First-principles data

cubic KNbO₃, +0.75% (001) biaxial strain by GGA-PBEsol => density 4.666 g/cm³, mean distance to the nearest neighbour 2.163 Å, shortest distance from K to its first shell of neighbours 2.825 Å, longest distance from K to its first shell of neighbours 2.839 Å, strain normal to the (001) plane -0.256 %; vs measured: unstrained KNbO3 (cubic perovskite, Pm-3m): density 4.634 g/cm³ (calculated from crystal structure)
LiMgAgSn [F-43m, cubic] by r2SCAN meta-GGA => lowest optical phonon at the zone centre (negative if imaginary) 113.5 cm⁻¹
GaC6 [P6/mmm] by PET-OMat-S (machine-learned potential) (remark: doubtful: it relaxed to a cell whose proportions differ from the given one's by over 8%) => volume 16.4 Å³/atom
hexagonal Li₃P by GW (G0W0 from PBE) => calculated smallest direct gap 2.972 eV